Formula & Case & Theory & Remark & Indium 3d core-level binding energy minus its mean value in the film without defects [eV] \\
\hline
low-density amorphous InGaZnO$_4$ (5.24 g/cm³) & In atom (neighbours O at 2.04, 2.04, 2.05 and 2.10 Å; nearest metal Ga at 3.04 Å), non-defective cell, melt-quench realization 8 & HSE06 ΔSCF on r2SCAN geometries & not checked against measurements; a learned potential made the glass & 0.04 \\